* α-cristobalite SiO2(101) with 4.9 single silanols per nm², etch step (*O)3Zr(OH) + HCl(g) → (*O)3ZrCl + H2O(g) (HCl replacing OH; Zr in place of the reacting Si atom), 1.63 nm² cell: rev-vdW-DF2//r2SCAN+rVV10 (remark: r2SCAN+rVV10 missed its lab check on barriers; a higher saddle may lie on the way; the saddle covers only a later part of the step; the saddle may be that of another motion) forward barrier from the starting geometry of the path 0.28 eV, ΔE_TS vs. isolated reactants -0.81 eV, overall energy barrier (largest increase from any state to a subsequent one, including desorption) 0.74 eV
* H/Si0.5Ge0.5(100)-(2×1) with 1 H on every dimer atom, reaction Si-H* + ZnEt2 → Si-ZnEt* + C2H6 (ligand exchange on a hydrogen-ended surface), lateral cell area of 1.22 nm²: rev-vdW-DF2//r2SCAN+rVV10 (remark: not checked against measurements; one random arrangement of the alloy) ΔE‡ (from the adsorbed state) 1.30 eV, energy of the transition state above the separated reactants 0.84 eV, E_b,rev referenced to the adsorbed products 2.12 eV, overall energy barrier including desorption (largest rise from any state to a later one) 1.30 eV